Computed values

Crystal; Symmetry; Functional; Result
intermetallic Y3Ru2Pt; P4/mmm, no. 123; PBEsol+DMFT; "largest long-lived d-shell local moment in the paramagnetic state 0.075 Bohr magnetons; largest instantaneous d-shell moment m_inst 1.439 Bohr magnetons; quasi-particle mass in units of the bare band mass 1.077"
Mn2GaSi; P4/mmm; PBEsol+DMFT; "largest long-lived d-shell local moment in the paramagnetic state 1.795 Bohr magnetons; largest instantaneous d-shell moment m_inst 2.491 Bohr magnetons"
Ti6SiAs; Pm-3, no. 200; PBEsol+DMFT; "largest long-lived d-shell local moment in the paramagnetic state 0.264 Bohr magnetons; largest instantaneous d-shell moment m_inst 1.668 Bohr magnetons; quasi-particle mass in units of the bare band mass 1.261"
Ir2CoAl4; R-3m; PBEsol+DMFT; "largest long-lived d-shell local moment in the paramagnetic state 0.238 Bohr magnetons; largest instantaneous d-shell moment m_inst 1.363 Bohr magnetons; quasi-particle mass in units of the bare band mass 1.206"